PET-MAD-S 1.6 (machine-learned potential) predicts that CaIrIn2 in Cmcm has an energy of formation of -0.56 eV/atom.
PBEsol predicts that AlYMg2 in #225 (remark: without LO-TO splitting) has a top optical phonon of 263 cm-1.